| compound | symmetry | case | theory | result |
|---|---|---|---|---|
| Gd3O4I | I-4m2 | - | r2SCAN | density 6.84 g/cm³; energy above competing phases 92 meV/atom; cohesive energy 6.43 eV/atom |
| Ni6CdSb | P4/mmm | - | r2SCAN | volume 13 Å³ per atom |
| Ti2Hg2N | P-3m1 | - | r2SCAN | volume 16 Å³ per atom |
| SrLaAl4 | Imm2 | - | r2SCAN | energy of formation -0.4 eV per atom |
| TiNiAs | F-43m | - | r2SCAN+rVV10 | volume 15 Å³ per atom |
| CuZrTe2 | P-3m1 | - | r2SCAN+rVV10 | volume 23 Å³ per atom |
| NaW4P5 | P63/mmc | - | PBE | energy of formation -0.4 eV per atom |
| GaSe with Zn impurities at 10^16.65 cm⁻³, grown at 900 °C under conditions corresponding to 0.8 on a scale from anion-poor (0) to anion-rich (1) | - | - | VASP (PBEsol with hybrid band edges) | log10 of the solubility per cm³ 18.41; supersaturation -0.660 eV |
| Cs2WBr6 | Fm-3m | - | HSE06 | calculated band gap 1.0 eV |
| ZrTeO4 | P21/c | - | r2SCAN+rVV10 | density 6.00 g/cm³; energy above competing phases 41 meV/atom; cohesive energy 5.74 eV/atom |
| CaPdH2 | P4/mmm | - | r2SCAN+rVV10 | density 5.21 g/cm³; energy above competing phases 16 meV/atom; cohesive energy 3.45 eV/atom; states at Fermi level 0.25 per eV per atom |
| ThCo2B2C | I4/mmm | interstitial H | r2SCAN | binding energy of one added H atom -0.45 eV; volume that one added H atom takes up 3.2 Å³; change of the cell's net moment with one H atom added 0.00 μB |